Computed values

MgFe₄Rh₅ (P4/mmm, no. 123), (1 1 0) surface, 6.3 Å thick film by LDA -> density of states within about 0.2 eV of the Fermi level 0.950 states/eV per atom, spin polarisation near the Fermi level -13.71 %, largest spin moment on one atom 3.161 μB
GeTe (R-3m) by r2SCAN+rVV10 -> density of states within about 0.2 eV of the Fermi level 0.049 states/eV per atom
Ti₄AgAl₅ (P4/mmm, no. 123), (1 1 0) surface, 4.0 Å thick film by r2SCAN -> density of states within about 0.2 eV of the Fermi level 1.312 states/eV per atom
YSc₂PtGa₃Ge₂ (Amm2, no. 38) by r2SCAN -> density of states within about 0.2 eV of the Fermi level 0.432 states/eV per atom
IrCoGe₂ (Fm-3m, no. 225), (1 1 0) surface, 8.5 Å thick film by HSE06 -> density of states within about 0.2 eV of the Fermi level 0.357 states/eV per atom, largest spin moment on one atom 1.848 μB
MgLaAu₄Zn₂ (R-3m, no. 166), (10-10) surface, 5.1 Å thick film by r2SCAN+SOC -> density of states within about 0.2 eV of the Fermi level 0.534 states/eV per atom
Ge₃Se₄ (C2/m, no. 12), (1 1 0) surface, 3.6 Å thick film by r2SCAN (remark: doubtful) -> density of states within about 0.2 eV of the Fermi level 0.452 states/eV per atom
Mn₃B₂ (P4/mbm, no. 127), (1 0 1) surface, 5.1 Å thick film by AM05 -> density of states within about 0.2 eV of the Fermi level 0.928 states/eV per atom, spin polarisation near the Fermi level 21.97 %, largest spin moment on one atom 3.037 μB
Y₄SeS₂ (R-3m, no. 166), (10-11) surface, 10.0 Å thick film by HSE06 -> density of states within about 0.2 eV of the Fermi level 0.521 states/eV per atom
PtNi3Al4 (I4/mmm), (100) surface, 10.3 Å film by PBEsol -> density of states within about 0.2 eV of the Fermi level 0.506 states/eV per atom
ZrTiPd (P4/nmm) by LDA -> density of states within about 0.2 eV of the Fermi level 0.881 states/eV per atom
MnAl (manganese aluminum), (100) surface slab, approximately 8 Å thick, indexed in the ordered unit cell, with Ga on the outermost Al sites by PBEsol -> density of states within about 0.2 eV of the Fermi level 0.697 states/eV per atom, spin polarisation near the Fermi level -37.65 %, largest spin moment on one atom 2.814 μB
LaRuGe₃ (I4mm, no. 107), (1 0 0) surface, 4.4 Å thick film by optB88-vdW -> density of states within about 0.2 eV of the Fermi level 0.555 states/eV per atom
Sc₅Bi (Cmmm, no. 65), (0 1 0) surface, 20.9 Å thick film by HISS -> density of states within about 0.2 eV of the Fermi level 1.256 states/eV per atom
BaAuNiSn₂, (100) surface slab, ~9 Å thick, indexed on the ordered crystal's axes by HSE12s -> density of states within about 0.2 eV of the Fermi level 0.586 states/eV per atom
Sc4TiIn5 (P4/mmm), (110) surface, 4.4 Å film by PBEsol -> density of states within about 0.2 eV of the Fermi level 0.918 states/eV per atom, spin polarisation near the Fermi level 10.77 %, largest spin moment on one atom 0.935 μB
SiTe (R-3m), sheet, 2 layers by LDA -> density of states within about 0.2 eV of the Fermi level 0.134 states/eV per atom
In₂Cu₂Sn (C2/c, no. 15) by HSEsol -> density of states within about 0.2 eV of the Fermi level 0.288 states/eV per atom
SrIn₅ (P6/mmm, no. 191) by HSE06 -> density of states within about 0.2 eV of the Fermi level 0.436 states/eV per atom
ZrTi2In5 (I4/mmm), (100) surface, 6.4 Å film by HSEsol -> density of states within about 0.2 eV of the Fermi level 0.707 states/eV per atom
Hf₃AuCu₂Zn₃ (P-62m, no. 189), (10-10) surface, 6.0 Å thick film by optB88-vdW -> density of states within about 0.2 eV of the Fermi level 1.198 states/eV per atom
TlFeSe₂ (C2/m, no. 12), (1 0 0) surface, 15.4 Å thick film by LDA (remark: not the ground state; doubtful) -> density of states within about 0.2 eV of the Fermi level 0.631 states/eV per atom
YAuSi (P6₃mc, no. 186), (11-20) surface, 6.4 Å thick film by r2SCAN (remark: doubtful) -> density of states within about 0.2 eV of the Fermi level 0.474 states/eV per atom
UCuGa (P6₃/mmc, no. 194), (10-10) surface, 7.9 Å thick film by r2SCAN -> density of states within about 0.2 eV of the Fermi level 1.035 states/eV per atom, spin polarisation near the Fermi level 40.07 %, largest spin moment on one atom 2.462 μB